Simulation summary

Q: What does r2SCAN on r2SCAN+rVV10 geometries give for reacted hexafluorobutadiene (split into C4F5 (on Hf and O) and F (on Hf)) on clean m-HfO2(-111) (adsorbate coverage of 0.76 per nm²) (remark: other products may be lower)?
A: The change in vacuum level on adsorption (after minus before) is 0.10 eV.

Q: What does HSE06 give for a H interstitial defect neighboring a Zn monovacancy in zinc oxide (lowest-energy configuration for each charge state) (remark: not checked against measurements)?
A: The formation energy change ΔE_form at the VBM for defect charge +1 and a -1.5% hydrostatic change in cell volume is 73 meV, the formation energy change ΔE_form at the VBM for defect charge +1 and a +1.5% hydrostatic change in cell volume is -94 meV, the change in defect formation energy at -2% biaxial strain in the (001) plane for charge state +1, with the Fermi level at the VBM is 151 meV, the change in defect formation energy at +2% biaxial strain in the (001) plane for charge state +1, with the Fermi level at the VBM is -225 meV, the formation energy at -1% strain under [100] uniaxial stress relative to the unstrained crystal, charge state +1, energetically most favourable orientation, Fermi level at the valence band maximum is 40 meV and the formation energy at +1% strain under [100] uniaxial stress relative to the unstrained crystal, charge state +1, energetically most favourable orientation, Fermi level at the valence band maximum is -14 meV.

Task: estimate the r2SCAN+rVV10//rev-vdW-DF2 result for the splitting of an adsorbed H2 molecule into 2 H adatoms on Cl-precovered Rh(111), Cl coverage 7.0 nm⁻² (A = 1.01 nm²) (remark: not checked against measurements; the slab's lower magnetic state isn't used).
Answer: ΔE_rxn (species adsorbed separately) -0.68 eV

Task: estimate the HSE06 ΔSCF on r2SCAN geometries result for a hydroxyl's O at interstitial H (charge +1) in InGaZnO4 in the amorphous phase (remark: a learned potential made the glass; some sites aren't minima in HSE06; some sites include a lasting rearrangement of the glass).
Answer: O 1s ΔBE spread (1σ over 61 sites) 0.42 eV

Task: estimate the ωB97M-V/SMD//B3LYP-D4 result for the aqueous oxidation of the Si-Ge bond of Si(GeH3)F2-GeH3 (a cluster model of SiGe) by HO2⁻ (3 further explicit waters, etchant at 1 mol/L, multistep oxidation) (remark: this method missed its lab check).
Answer: G(reactant complex) − G(separated reactants) at 25 °C 23.1 kJ/mol, Gibbs free energy change for forming the intermediate adduct from the separated reactants at 25 °C -44.5 kJ/mol, ΔG‡ of TS2 measured from the separated reactants at 25 °C (Ge–O formation with Si–Ge and O–O scission and H transfer) -16.5 kJ/mol and ΔG(separated reactants → product complex) at 25 °C -516.2 kJ/mol

Q: What does LDA on r2SCAN geometries give for the coherent twin boundary on (111) in AlN (F-43m) (a rotation twin) (remark: not checked against measurements)?
A: The fault energy per unit area is -79.3 mJ/m².

Q: What does harmonic transition-state theory on RPBE//rev-vdW-DF2 give for CH3CH(CH3)NCHCHNC(CH2)CH3(ads) → CH3CH(CH3)NCHCNC(CH2)CH3(ads) + H(ads) on Ni-terminated δ-Ni2Si(100) (axes b < a < c)?
A: The decadic logarithm of the forward rate coefficient in s⁻¹ at 200 °C is 13.0, the decadic logarithm of the forward rate coefficient in s⁻¹ at 300 °C is 13.1, the decadic logarithm of the forward rate coefficient in s⁻¹ at 400 °C is 13.1, the log10 of the reverse reaction rate per site in s⁻¹ at unit coverages and 300 °C is 7.5 and the log10 of the fraction of gas-phase collisions with the surface that lead to reaction at 300 °C is -3.3.

Task: estimate the RPBE result for B19 RhMo (remark: not checked against measurements; the phonons aren't converged; the lattice has imaginary phonons at 295 K in one or more functionals).
Answer: λ_ep 0.569, λ_tr (∥ a) 0.591, transport e-ph coupling strength in the b direction, λ_tr,b 0.618, transport electron-phonon coupling constant λ_tr along c 0.476 and logarithmically averaged phonon energy ħω_log 18.2 meV

Task: estimate the rev-vdW-DF2//r2SCAN+rVV10 result for the reaction SiHCl(g) → SiHCl* (addition to dangling bonds; the Si atom bridges the two sites) at two bonded surface atoms (bare Si and bare C) on otherwise H-covered 4H-SiC(11-20) (1.07 nm² cell) (remark: not checked against measurements).
Answer: ΔE_rxn from the separated reactants to the product -2.63 eV

Q: What does LDA give for Mo-substituted orthorhombic Pca2_1 ZrO2 (Mo on 12.5% of cation sites) compensated by vacancies on 6.25% of cation sites (relaxed lattice parameters and positions (zero stress), one Zr26Mo4O64 SQS, no configurational averaging) (remark: not checked against measurements)?
A: The lattice constant a is 5.211 Å, the unit-cell dimension along the b axis is 4.999 Å and the c-axis lattice parameter is 5.035 Å.

Q: What does ωB97M-V//ωB97X-D3(BJ) give for the gas-phase fragmentation of W(O)H⁺ to O⁺ and neutral WH (remark: not checked against measurements)?
A: The dissociation energy at 0 K is 12.96 eV.

Q: What does HSE06-D3(BJ)//r2SCAN+rVV10 give for the etch step (*Si)2(*SiH)Ge(OH) + H2O(g) → (*Si)2Ge(OH)2 + *SiH2 (H2O breaking the Ge-Si dimer bond) on (2×1)-reconstructed Si0.5Ge0.5(100) surface with each dimer atom terminated by one hydrogen atom (Ge site with initial bond lengths Ge-O 1.81 Å and Ge-Si 2.40, 2.42, 2.46 Å, breaking the 2.46 Å bond, 1.22 nm² cell) (remark: its k-points omit Γ, so the gap may be too wide; one random arrangement of the alloy)?
A: The calculated electronic gap of the starting thin slab model, counting surface states is 2.05 eV, the highest occupied level of the slab relative to the vacuum level before reaction is -5.31 eV, the energy of the lowest unoccupied state of the initial slab, referenced to vacuum is -3.26 eV, the calculated HOMO–LUMO gap of the thin slab at the transition state, including surface states is 2.02 eV and the calculated thin-slab band gap including surface states with the products adsorbed is 2.09 eV.

Task: estimate the r2SCAN+rVV10 result for a C atom (in C6H19N2Si, which has no bond to the surface; bonded to 3 H and Si; C-Si 1.86 Å) of reacted SiMe2(NMe2)2 (turned into C6H19N2Si (with H from the slab, with no bond to the surface)) on OH-terminated anatase TiO2(001) (4.7 terminal OH nm⁻²) (adsorbate coverage of 0.78 per nm²) (remark: the real surface's full reconstruction is left out; other products may be lower).
Answer: C-H bond distance 1.09 Å and perpendicular height above the outermost heavy atom of the adsorbate-free substrate 4.9 Å

Task: estimate the HISS result for an O vacancy near the interface of amorphous Al2O3 on amorphous InGaZnO4 (2.0 Å into the amorphous Al2O3 from interface 2, total charge +2, reaction: H in the O vacancy + H on a nearby anion → the vacancy + H2) (remark: one path at one site in one model; may include a change elsewhere in the stack; not checked against measurements).
Answer: reverse energy barrier 0.84 eV

Q: What does r2SCAN+rVV10 give for one Ar atom in amorphous SiO2 with one OH group per six Si atoms (Si36O75H6 model) (at the migration bottleneck of one glass model, inside a ring with 12 Si and 12 O members, centred 2.28 Å from the nearest atom before gas insertion, tightest contact 2.77 Å from guest Ar to host O) (remark: the glass is a bond-switching model)?
A: The length of the diffusive jump over the energy barrier is 3.8 Å, the net displacement of the most displaced host atom in the barrier-crossing event is 1.0 Å, the hopping barrier for that one jump from its shallower minimum, using coarser settings is 0.07 eV and the single-jump E_a from the more stable side (coarser settings) is 0.66 eV.

Task: estimate the RPBE//rev-vdW-DF2 result for CNH* dissociation into CN* + H* on ScSi(010) (Sc/Si termination, c < a < b setting) (remark: not checked against measurements; the program warned about an electronic state).
Answer: ΔE_rxn (species adsorbed separately) -0.81 eV

Task: estimate the r2SCAN+rVV10 result for an unsupported 6-cation-layer ZrO2 (101) slab cleaved from the tetragonal P42/nmc phase (indexed on a 3.6 × 3.6 × 5.2 Å cell, bare, doped with 1 Ti for Zr per 45 Å² cell, dopants in the outermost cation layer) (remark: not checked against measurements).
Answer: energy to dissolve rutile TiO2 in the host and precipitate monoclinic ZrO2 0.287 eV per Ti and change in vacuum-level offset upon doping (face nearer the dopants minus far face) -0.11 eV

Task: estimate the r2SCAN-D4//ωB97X-D3(BJ) result for the removal of one hydrogen atom from an isolated PH2Cl molecule to leave PHCl (remark: not checked against measurements).
Answer: bond dissociation energy at 0 K 3.11 eV

Task: estimate the transition-state theory on rev-vdW-DF2//r2SCAN+rVV10 (no better than guessing on published processes) result for the initial uptake of tricarbonyl(trimethylenemethane)ruthenium after the inhibitor trimethoxy(propyl)silane (100 Pa; a full layer wherever it stays) on natively oxidized Cu (modeled by Cu2O(100), 5.6 μ-OH/nm²) vs amorphous SiO2 (4.1 OH/nm²) (10 Pa precursor partial pressure) (remark: this method missed its lab check on sticking probabilities; first steps on ideal surfaces, not a film's selectivity; one patch of a glass that a learned potential made; the limits are for a further step that takes 1 s or no time; the reference surface relaxed to a lower form; the slab has a lower form; this approach missed its lab check on selectivity; uptake on oxidised Cu may be too low).
Answer: lower-bound log₁₀ uptake-rate ratio, oxidised Cu/SiO2, at 150 °C -7.6, lower-bound log₁₀ uptake-rate ratio, oxidised Cu/SiO2, at 250 °C -7.0, lower-bound log₁₀ uptake-rate ratio, oxidised Cu/SiO2, at 350 °C -5.8, upper bound of the log10 uptake-rate ratio of oxidised Cu to SiO2 at 150 °C -1.4, upper bound of the log10 uptake-rate ratio of oxidised Cu to SiO2 at 250 °C 1.2 and upper bound of the log10 uptake-rate ratio of oxidised Cu to SiO2 at 350 °C 3.2

Q: What does r²SCAN give for Li on Mg's site in MgO (Fm-3m) (in its lowest form at each charge) (remark: not checked against measurements)?
A: The relaxation volume in charge state -1 with the Fermi level at the valence band maximum is 0.1 Å^3, the ΔV_rel (q = -1, E_F = E_C) is -9.7 Å^3, the strain derivative of the defect formation energy, dE_f/dε, for biaxial tension in the (001) plane, q = -1, E_F at the VBM is -2 meV/% and the formation energy change per unit tensile strain under [110] uniaxial stress, q = -1, E_F at the valence band maximum is -1 meV/%.

Task: estimate the B3LYP-D4/C-PCM result for the second transition state in the aqueous cleavage of the Si-Si bond of Si(OH)3-SiH3 (a cluster model of silicon) by HF2⁻ (2 further explicit waters, etchant at 1 mol/L, associative path; at this point: Si-Si breaks and H transfer).
Answer: internuclear distance of the scissile Si–Si bond to the leaving group 3.487 Å and imaginary frequency magnitude 72 cm^-1

Task: estimate the rev-vdW-DF2 result for β-PtI2 (P21/c) (remark: not checked against measurements).
Answer: ΔH_f (from solid Pt and I₂ gas) -0.38 eV per atom

Task: estimate the harmonic transition-state theory on r2SCAN+rVV10//rev-vdW-DF2 result for the reaction AlH(CH3)F* → Al(CH3)F* + H* on Al/Ir-terminated IrAl(110) (remark: the same calculation in rev-vdW-DF2 missed its lab check on barriers; a bond is so stretched that an adsorbate may be little more than its pieces; no saddle was found on the path).
Answer: decadic logarithm of the forward rate coefficient in s⁻¹ at 200 °C 11.2, decadic logarithm of the forward rate coefficient in s⁻¹ at 300 °C 11.7 and decadic logarithm of the forward rate coefficient in s⁻¹ at 400 °C 12.0

Q: What does LAK on r2SCAN geometries give for a Zn atom (bonded to 4 O; 3.18 Å from the defect) at interstitial H (charge +1; as a hydroxyl; nearest metals Zn at 2.6 Å, In at 2.6 Å, In at 2.8 Å, Zn at 2.8 Å and Ga at 3.0 Å) in amorphous multicomponent oxide with In, Ga and Zn cations in a mole ratio of 1:1:2 (remark: such values missed their lab check; a learned potential made the glass)?
A: The nuclear quadrupole coupling constant C_Q of ⁶⁷Zn is 27.5 MHz.